Calculated properties

Q: What does LAK give for a neutral B interstitial in W3MoN4 (Pmn21) (32-atom cell, from the pure elements) (remark: doubtful: it includes the strain energy of another functional's geometry)?
A: The ΔEf is 2.7 eV.

Task: estimate the PET-OMat-S (machine-learned potential) result for v_In⁰ (site 6 of 7) in rhombohedral In₇AlP₆As₂ (R3m) (pure-element reservoirs, 48-atom supercell).
Answer: ΔEf 2.6 eV

Q: What does HSE give for v_Fe⁰ in orthorhombic Sc₅Fe₂Cu (Fmmm) (pure-element reservoirs, 32-atom supercell) (remark: doubtful: it includes the strain energy of another functional's geometry)?
A: The ΔEf is -1.5 eV.

Q: What does PET-OMAD-S (machine-learned potential) give for a neutral N vacancy in Hf6NS (P-31c) (32-atom cell, from the pure elements)?
A: The ΔEf is 4.4 eV.